DFT results

the vapor-phase conversion of TiI4 to Ti(N(CH3)2)I3 by ligand exchange with SiH3N(CH3)2 (byproduct SiH3I) was studied in PBE0-D3(BJ)//ωB97X-D3(BJ) (remark: not checked against measurements), where its Δ‡H at 298 K (singlet PES, referenced to separated reactants) equals 43.5 kJ mol⁻¹.

A free-standing 0.78 nm thick (001) film of MoSi2 [I4/mmm] (6 atomic layers, both faces Si-terminated and cut 1.29 Å above the next Mo layer, with 9.7 N atoms/nm² adsorbed in an ordered layer on the top face, 300 K, current along [110]) was studied in RPBE on rescaled r2SCAN geometries (remark: not checked against measurements), where its G<sub>ball</sub>/W (ΔE<sub>F</sub> = -0.2 eV) equals 4.16 G₀/nm, its G<sub>ball</sub>/W (ΔE<sub>F</sub> = -0.1 eV) equals 5.12 G₀/nm, its G<sub>ball</sub>/W (ΔE<sub>F</sub> = +0.1 eV) equals 6.96 G₀/nm and its G<sub>ball</sub>/W (ΔE<sub>F</sub> = +0.2 eV) equals 6.60 G₀/nm.

Within r²SCAN, an In atom (bonded to 5 O and 1 H; to 5 O without the defect; 2.07 Å from the defect) at interstitial H (charge -1; as H on metal; nearest metals Zn at 1.6 Å, In at 2.1 Å, Zn at 2.6 Å, Zn at 3.2 Å and Zn at 3.2 Å) in amorphous oxide of In and Zn in the atomic ratio 1:5 (remark: such values missed their lab check, which had only other elements; a learned potential made the glass; usually not the lowest form at this charge) is found to have a ¹¹⁵In NQCC (C_Q) of -116 MHz and an EFG tensor asymmetry of 0.04.

2H-MoSe<sub>2</sub> (space group P63/mmc) doped with 2.0×10²¹ cm⁻³ phosphorus occupying 6.25% of the selenium sites (layered crystal in bulk form, neutral dopant superlattice, r2SCAN+rVV10 cell parameters of the undoped host, SOC excluded) was studied in r2SCAN on r2SCAN+rVV10 geometries (remark: not checked against measurements; its carriers are neither clearly free nor bound), where its dopant-induced CB edge shift (host-core reference) equals 0.069 eV, its unfolded spectral weight of the conduction band minimum equals 94 % and its projection of the CBM state onto P equals 0.6 %.

The reaction Sc* + F* + Al(CH3)3(g) → Sc(CH3)* + AlF(CH3)2(g) at a top Sc atom (originally bonded to 6 F) on sixfold-coordinated site on ScF<sub>3</sub>(100) (1.62 nm^2 surface supercell) was studied in ωB97M-V//r2SCAN+rVV10 (remark: not checked against measurements), where its reaction energy ΔE for taking up the ligand equals 0.49 eV.

the aqueous equilibrium [Ru(H2O)6]³⁺ + NH3 ⇌ [Ru(NH3)(H2O)5]³⁺ + H2O was studied in ωB97M-V/C-PCM//B3LYP-D4 with no outer waters (remark: the same calculation in ωB97M-V/SMD missed its lab check), where its lg K for complex formation at 25 °C equals 14.5.

the gas-phase reaction InBr3(SMe2) → InBr3 + Me2S was studied in PBE0-D3(BJ) (remark: this method missed its lab check), where its bond dissociation energy at 298 K (as an enthalpy) equals 106.6 kJ mol⁻¹ and its entropy of reaction, ΔS<sub>rxn</sub> (T = 298 K, P = 1 bar) equals 154 J/(mol K).

[Ti(C<sub>6</sub>H<sub>5</sub>O<sub>3</sub>)(OH)<sub>3</sub>(H<sub>2</sub>O)] (solvent: water) (distorted octahedral, singlet, ligand bound by 1 carbonyl O and 1 phenolic O; ligand, in any protonation state: maltolate) was studied in B3LYP-D4/C-PCM with no outer waters, where its highest normal-mode frequency (harmonic) equals 3833 cm⁻¹.